Cr3Sn2Se6 (#12) was studied in DFT (r2SCAN), where its ħω_p equals 2.19 eV, its square root of the mean-square Fermi velocity equals 3.53 ×10⁵ m/s, its figure of merit ρ0λ equals 40.8 ×10⁻¹⁶ Ω m², its minimum plasma frequency equals 1.57 eV, its maximum Drude plasma frequency equals 2.87 eV and its ρλ product along the best axis equals 27.1 ×10⁻¹⁶ Ω m².
Within DFT (r2SCAN), Th2CuSi3 (#187) is found to have a ħω_p of 4.35 eV, a square root of the mean-square Fermi velocity of 6.25 ×10⁵ m/s, a figure of merit ρ0λ of 17.1 ×10⁻¹⁶ Ω m², a minimum plasma frequency of 2.69 eV, a maximum Drude plasma frequency of 4.97 eV and a ρλ product along the best axis of 13.6 ×10⁻¹⁶ Ω m².
Within DFT (r2SCAN), Sc4Pd2PtAu (R-3m) is found to have a ħω_p of 5.13 eV, a square root of the mean-square Fermi velocity of 5.86 ×10⁵ m/s, a figure of merit ρ0λ of 11.6 ×10⁻¹⁶ Ω m², a minimum plasma frequency of 5.10 eV, a maximum Drude plasma frequency of 5.15 eV and a ρλ product along the best axis of 11.5 ×10⁻¹⁶ Ω m².
Within DFT (r2SCAN), Nb2Mn (I4/mmm) is found to have a ħω_p of 5.63 eV, a square root of the mean-square Fermi velocity of 6.32 ×10⁵ m/s, a figure of merit ρ0λ of 10.4 ×10⁻¹⁶ Ω m², a minimum plasma frequency of 4.58 eV, a maximum Drude plasma frequency of 6.09 eV and a ρλ product along the best axis of 8.89 ×10⁻¹⁶ Ω m².
TaNb4Au (#10) was studied in DFT (r2SCAN), where its ħω_p equals 4.95 eV, its square root of the mean-square Fermi velocity equals 4.11 ×10⁵ m/s, its figure of merit ρ0λ equals 9.20 ×10⁻¹⁶ Ω m², its minimum plasma frequency equals 4.27 eV, its maximum Drude plasma frequency equals 5.78 eV and its ρλ product along the best axis equals 7.05 ×10⁻¹⁶ Ω m².
Within DFT (r2SCAN), Zr2TiZnN (#123) is found to have a ħω_p of 3.01 eV, a square root of the mean-square Fermi velocity of 3.80 ×10⁵ m/s, a figure of merit ρ0λ of 21.7 ×10⁻¹⁶ Ω m², a minimum plasma frequency of 3.00 eV, a maximum Drude plasma frequency of 3.02 eV and a ρλ product along the best axis of 20.7 ×10⁻¹⁶ Ω m².
Within DFT (r2SCAN), Ba2Pd7ZnP3 (#119) is found to have a ħω_p of 3.43 eV, a square root of the mean-square Fermi velocity of 4.33 ×10⁵ m/s, a figure of merit ρ0λ of 19.3 ×10⁻¹⁶ Ω m², a minimum plasma frequency of 1.76 eV, a maximum Drude plasma frequency of 4.01 eV and a ρλ product along the best axis of 14.5 ×10⁻¹⁶ Ω m².
HfNb3Fe8 (#156) was studied in DFT (r2SCAN), where its ħω_p equals 2.53 eV, its square root of the mean-square Fermi velocity equals 2.06 ×10⁵ m/s, its figure of merit ρ0λ equals 17.7 ×10⁻¹⁶ Ω m², its minimum plasma frequency equals 2.23 eV, its maximum Drude plasma frequency equals 2.66 eV and its ρλ product along the best axis equals 16.3 ×10⁻¹⁶ Ω m².
YAuSb2 (P4/nmm) was studied in DFT (r2SCAN), where its ħω_p equals 4.78 eV, its square root of the mean-square Fermi velocity equals 8.05 ×10⁵ m/s, its figure of merit ρ0λ equals 20.1 ×10⁻¹⁶ Ω m², its minimum plasma frequency equals 2.73 eV, its maximum Drude plasma frequency equals 5.53 eV and its ρλ product along the best axis equals 16.2 ×10⁻¹⁶ Ω m².
Within DFT (r2SCAN), TaNi2B2 (I4/mmm) is found to have a ħω_p of 5.15 eV, a square root of the mean-square Fermi velocity of 4.86 ×10⁵ m/s, a figure of merit ρ0λ of 10.3 ×10⁻¹⁶ Ω m², a minimum plasma frequency of 4.18 eV, a maximum Drude plasma frequency of 6.67 eV and a ρλ product along the best axis of 6.48 ×10⁻¹⁶ Ω m².
Within DFT (r2SCAN), Zr3Pd4Zn4 (#71) is found to have a ħω_p of 4.12 eV, a square root of the mean-square Fermi velocity of 4.03 ×10⁵ m/s, a figure of merit ρ0λ of 12.9 ×10⁻¹⁶ Ω m², a minimum plasma frequency of 2.52 eV, a maximum Drude plasma frequency of 5.06 eV and a ρλ product along the best axis of 8.79 ×10⁻¹⁶ Ω m².
Sr2Pt3In5 (#36) was studied in DFT (r2SCAN), where its ħω_p equals 3.40 eV, its square root of the mean-square Fermi velocity equals 4.49 ×10⁵ m/s, its figure of merit ρ0λ equals 20.5 ×10⁻¹⁶ Ω m², its minimum plasma frequency equals 2.26 eV, its maximum Drude plasma frequency equals 4.31 eV and its ρλ product along the best axis equals 13.1 ×10⁻¹⁶ Ω m².
Within r2SCAN+rVV10, Y4SnTeSe2 (#10) is found to have a ħω_p of 3.68 eV, a square root of the mean-square Fermi velocity of 6.27 ×10⁵ m/s, a figure of merit ρ0λ of 23.8 ×10⁻¹⁶ Ω m², a minimum plasma frequency of 3.47 eV, a maximum Drude plasma frequency of 3.94 eV and a ρλ product along the best axis of 21.7 ×10⁻¹⁶ Ω m².
KLi2Cu2As2 (#166) was studied in DFT (r2SCAN), where its ħω_p equals 3.92 eV, its square root of the mean-square Fermi velocity equals 8.30 ×10⁵ m/s, its figure of merit ρ0λ equals 27.0 ×10⁻¹⁶ Ω m², its minimum plasma frequency equals 0.09 eV, its maximum Drude plasma frequency equals 4.80 eV and its ρλ product along the best axis equals 18.0 ×10⁻¹⁶ Ω m².
Zr3Pt3In2Al (#38) was studied in DFT (r2SCAN), where its ħω_p equals 3.01 eV, its square root of the mean-square Fermi velocity equals 5.29 ×10⁵ m/s, its figure of merit ρ0λ equals 29.3 ×10⁻¹⁶ Ω m², its minimum plasma frequency equals 0.83 eV, its maximum Drude plasma frequency equals 5.07 eV and its ρλ product along the best axis equals 10.3 ×10⁻¹⁶ Ω m².
Y3Pd3Cu (Imm2) was studied in DFT (r2SCAN), where its ħω_p equals 3.59 eV, its square root of the mean-square Fermi velocity equals 4.83 ×10⁵ m/s, its figure of merit ρ0λ equals 19.3 ×10⁻¹⁶ Ω m², its minimum plasma frequency equals 3.18 eV, its maximum Drude plasma frequency equals 3.87 eV and its ρλ product along the best axis equals 17.2 ×10⁻¹⁶ Ω m².
Within DFT (r2SCAN), Sc4MgRu (P4/mmm) is found to have a ħω_p of 2.36 eV, a square root of the mean-square Fermi velocity of 2.76 ×10⁵ m/s, a figure of merit ρ0λ of 27.2 ×10⁻¹⁶ Ω m², a minimum plasma frequency of 0.66 eV, a maximum Drude plasma frequency of 2.85 eV and a ρλ product along the best axis of 19.0 ×10⁻¹⁶ Ω m².
CrB-type VB (#63) was studied in DFT (r2SCAN), where its ħω_p equals 4.13 eV, its square root of the mean-square Fermi velocity equals 4.52 ×10⁵ m/s, its figure of merit ρ0λ equals 13.5 ×10⁻¹⁶ Ω m², its minimum plasma frequency equals 3.51 eV, its maximum Drude plasma frequency equals 4.44 eV and its ρλ product along the best axis equals 11.9 ×10⁻¹⁶ Ω m².
Mg3RhIr2Ga3 (#189) was studied in DFT (r2SCAN), where its ħω_p equals 5.49 eV, its square root of the mean-square Fermi velocity equals 7.09 ×10⁵ m/s, its figure of merit ρ0λ equals 12.2 ×10⁻¹⁶ Ω m², its minimum plasma frequency equals 3.78 eV, its maximum Drude plasma frequency equals 6.17 eV and its ρλ product along the best axis equals 10.1 ×10⁻¹⁶ Ω m².
Within DFT (r2SCAN), Mg3Pd2AuGa3 (#189) is found to have a ħω_p of 5.36 eV, a square root of the mean-square Fermi velocity of 8.08 ×10⁵ m/s, a figure of merit ρ0λ of 15.6 ×10⁻¹⁶ Ω m², a minimum plasma frequency of 4.59 eV, a maximum Drude plasma frequency of 5.70 eV and a ρλ product along the best axis of 14.8 ×10⁻¹⁶ Ω m².
Sc2Co2Ga (#71) was studied in DFT (r2SCAN), where its ħω_p equals 2.96 eV, its square root of the mean-square Fermi velocity equals 2.98 ×10⁵ m/s, its figure of merit ρ0λ equals 19.3 ×10⁻¹⁶ Ω m², its minimum plasma frequency equals 1.83 eV, its maximum Drude plasma frequency equals 4.22 eV and its ρλ product along the best axis equals 10.9 ×10⁻¹⁶ Ω m².
U2MnCo3Si4 (#115) was studied in DFT (r2SCAN), where its ħω_p equals 2.54 eV, its square root of the mean-square Fermi velocity equals 2.51 ×10⁵ m/s, its figure of merit ρ0λ equals 22.6 ×10⁻¹⁶ Ω m², its minimum plasma frequency equals 1.01 eV, its maximum Drude plasma frequency equals 3.02 eV and its ρλ product along the best axis equals 16.4 ×10⁻¹⁶ Ω m².
BaMgIrAl2 (P4/mmm) was studied in DFT (r2SCAN), where its ħω_p equals 2.62 eV, its square root of the mean-square Fermi velocity equals 4.37 ×10⁵ m/s, its figure of merit ρ0λ equals 33.2 ×10⁻¹⁶ Ω m², its minimum plasma frequency equals 2.47 eV, its maximum Drude plasma frequency equals 2.70 eV and its ρλ product along the best axis equals 31.2 ×10⁻¹⁶ Ω m².
Within DFT (r2SCAN), SmRuSi (P4/nmm) is found to have a ħω_p of 3.33 eV, a square root of the mean-square Fermi velocity of 3.36 ×10⁵ m/s, a figure of merit ρ0λ of 16.0 ×10⁻¹⁶ Ω m², a minimum plasma frequency of 3.17 eV, a maximum Drude plasma frequency of 3.64 eV and a ρλ product along the best axis of 14.8 ×10⁻¹⁶ Ω m².
Within DFT (r2SCAN), Ag2AuF6 (#15) is found to have a ħω_p of 1.62 eV, a square root of the mean-square Fermi velocity of 3.38 ×10⁵ m/s, a figure of merit ρ0λ of 63.6 ×10⁻¹⁶ Ω m², a minimum plasma frequency of 0.04 eV, a maximum Drude plasma frequency of 2.79 eV and a ρλ product along the best axis of 21.2 ×10⁻¹⁶ Ω m².
La4PS3 (I4/mmm) was studied in r2SCAN+rVV10, where its ħω_p equals 4.93 eV, its square root of the mean-square Fermi velocity equals 7.40 ×10⁵ m/s, its figure of merit ρ0λ equals 15.4 ×10⁻¹⁶ Ω m², its minimum plasma frequency equals 4.61 eV, its maximum Drude plasma frequency equals 5.08 eV and its ρλ product along the best axis equals 14.5 ×10⁻¹⁶ Ω m².
Within DFT (r2SCAN), Mg3Ni6Si2 (#229) is found to have a ħω_p of 4.02 eV, a square root of the mean-square Fermi velocity of 4.22 ×10⁵ m/s and a figure of merit ρ0λ of 14.0 ×10⁻¹⁶ Ω m².
Within DFT (r2SCAN), Mn2Ga5 (P4/mbm) is found to have a ħω_p of 3.49 eV, a square root of the mean-square Fermi velocity of 4.43 ×10⁵ m/s, a figure of merit ρ0λ of 20.5 ×10⁻¹⁶ Ω m², a minimum plasma frequency of 3.25 eV, a maximum Drude plasma frequency of 3.92 eV and a ρλ product along the best axis of 15.7 ×10⁻¹⁶ Ω m².
BaYMg17 (R3m) was studied in DFT (r2SCAN), where its ħω_p equals 3.11 eV, its square root of the mean-square Fermi velocity equals 4.36 ×10⁵ m/s, its figure of merit ρ0λ equals 24.1 ×10⁻¹⁶ Ω m², its minimum plasma frequency equals 3.02 eV, its maximum Drude plasma frequency equals 3.29 eV and its ρλ product along the best axis equals 21.7 ×10⁻¹⁶ Ω m².
CuAs2Se (#156) was studied in r2SCAN+rVV10, where its ħω_p equals 4.19 eV, its square root of the mean-square Fermi velocity equals 6.11 ×10⁵ m/s, its figure of merit ρ0λ equals 17.7 ×10⁻¹⁶ Ω m², its minimum plasma frequency equals 3.11 eV, its maximum Drude plasma frequency equals 4.64 eV and its ρλ product along the best axis equals 14.7 ×10⁻¹⁶ Ω m².
Ba2Ir12Si7 (#174) was studied in DFT (r2SCAN), where its ħω_p equals 2.10 eV, its square root of the mean-square Fermi velocity equals 2.62 ×10⁵ m/s, its figure of merit ρ0λ equals 31.2 ×10⁻¹⁶ Ω m², its minimum plasma frequency equals 1.58 eV, its maximum Drude plasma frequency equals 2.86 eV and its ρλ product along the best axis equals 17.3 ×10⁻¹⁶ Ω m².
Within DFT (r2SCAN), Sr3Mg2Ag4 (C2/m) is found to have a ħω_p of 4.28 eV, a square root of the mean-square Fermi velocity of 6.12 ×10⁵ m/s, a figure of merit ρ0λ of 17.4 ×10⁻¹⁶ Ω m², a minimum plasma frequency of 3.64 eV, a maximum Drude plasma frequency of 4.85 eV and a ρλ product along the best axis of 14.1 ×10⁻¹⁶ Ω m².